First-principles data

Calculations on monoclinic Y5Se2 (C2/c) with r2SCAN meta-GGA yield a highest magnetic moment on any atom of 0.28 μB, a spontaneous magnetization of 0.00 T, an abs((N_↑ − N_↓)/(N_↑ + N_↓)) at E_F of 0.00 % and an energy advantage of parallel spin alignment over the best alternative arrangement of -18 meV per magnetic atom.
Calculations on a neutral O vacancy in CaRhO3 (Cmcm) with r2SCAN meta-GGA yield a change in net spin moment caused by a single vacancy of 0.00 μB.
With HSE06 hybrid DFT, we obtain for hexagonal CrMo7S16 (P-6m2) a theoretical energy gap of 0.84 eV.
With r2SCANh, we obtain for rhombohedral HgCdTeSe (R3m) a total magnetic moment per atom of 0.00 μB/atom.
With r2SCAN meta-GGA, we obtain for monoclinic Ag4HgGe2S7 (Cc) a clamped-ion permittivity ε_∞ computed with the r2SCAN functional of 7.19.
With r2SCAN+U, we obtain for BaSr15Cu8O24 (C2) a mass per unit volume of 5.53 g/cm³ and an E_hull (compound itself excluded from the hull) of 4 meV per atom.
With r2SCAN+rVV10, we obtain for the (103) surface of tetragonal Ag2BeSnS4 (I-42m) a surface energy of 0.66 J/m^2.
Calculations on K4ZnAs2 (R-3m) with r2SCAN meta-GGA yield a lowest E_f (antisite pair) of 1.63 eV.
With RPA on RPBE's orbitals, for r2SCAN+rVV10's lowest face, we obtain for AlSb (F-43m) a γ_RPA of 0.75 J/m^2.
With r2SCAN meta-GGA, we obtain for the (103) surface of tetragonal GdCo2Si2 (I4/mmm) a work function φ of 3.99 eV.
With r2SCAN+rVV10, we obtain for triclinic In31RhTe16S32 (P1) a bulk modulus B_0 of 20 GPa.
Calculations on the (10-12) surface of ErAgSn (P63mc) with r2SCAN meta-GGA yield a r2SCAN energy change on adsorption of H2O without dissociation of -1.14 eV.
With HSE06 hybrid DFT, we obtain for monoclinic Ga3SiCN3 (Pm) a theoretical energy gap of 3.85 eV.
With r2SCAN+rVV10, we obtain for cubic ErTl7 (Fm-3m) a formation enthalpy of -0.12 eV per atom.
Calculations on monoclinic La2CuSnO6 (P21/m) with r2SCAN meta-GGA yield a modulus of rigidity of 64 GPa and an E of 167 GPa.
With r2SCAN meta-GGA, we obtain for the (100) surface of tetragonal Hf2Be2Ga (P4/mbm) a surface energy of 2.34 J/m^2.
Calculations on orthorhombic BiCoO3 (Pnma) with r2SCAN+rVV10 yield an elongation of the crystal's equilibrium form of 1, a flatness of the equilibrium crystal shape of 1.22, a surface area fraction of the dominant form on the equilibrium crystal shape of 40 %, a weighted surface energy γ̄ (Wulff shape) of 1.32 J/m^2, an E_form (5 nm NP) of -1.170 eV per atom and an equilibrium crystal shape (ECS) sphericity Ψ of 0.927.
Calculations on monoclinic LuTiTaO6 (P21/c) with r2SCAN meta-GGA yield a formation enthalpy of -3.46 eV per atom.
With r2SCAN+U, we obtain for monoclinic CoSn(PO4)2 (P21/m) a total magnetic moment per atom of 0.00 μB/atom.
With r2SCAN meta-GGA, we obtain for tetragonal ScV2O4 (I41/amd) a highest magnetic moment on any atom of 1.80 μB, a spontaneous magnetization of 0.00 T, an abs((N_↑ − N_↓)/(N_↑ + N_↓)) at E_F of 0.00 % and an energy advantage of parallel spin alignment over the best alternative arrangement of -115 meV per magnetic atom.
With r2SCAN meta-GGA, we obtain for cubic SnGe (F-43m) a bulk modulus B_0 of 55 GPa.
With r2SCAN meta-GGA, we obtain for rhombohedral Li24AuNb7O32 (R3m) a formation enthalpy of -2.45 eV per atom.
With G₀W₀@r2SCAN (with r2SCAN's spin-orbit coupling added), we obtain for tetragonal Zn2SiTe4 (I-42m) a theoretical lowest direct G₀W₀ quasiparticle gap including SOC of 2.61 eV and a theoretical minimum direct gap minus fundamental gap from G0W0 with spin-orbit coupling of 0.53 eV.
With TASK, we obtain for orthorhombic BaMnF5 (P212121) an excess of the minimum direct energy gap over E_g (DFT, TASK functional) of 0.01 eV.